formula; system; functional; remark; vacuum work function [eV]
SnSeTe; sheet; DFT (PBEsol); doubtful; 5.08
NbSe2; sheet; DFT (PBEsol); -; 4.97
Ge2Bi2Te; sheet; DFT (PBEsol); -; 4.15
Co1 Nb1 Te2; 2D slab, in-plane strain: +1%, biaxial; DFT (PBE); -; 4.38